Computed values

According to DFT (PBEsol), tetragonal AgGaS₂ (110) (12.0 Å film) has a calculated bandgap energy of 1.62 eV. Experiment gives bulk AgGaS2 (chalcopyrite, I-42d) a band gap of 2.55 eV.